Crystal & Symmetry & Theory & Calculated direct band gap [eV] \\
\hline
Zn2Ga2O5 & R3m & mBEEF & 1.837 \\
KLi$_{2}$P (potassium lithium phosphide) & R-3m & r²SCAN0 & 2.207 \\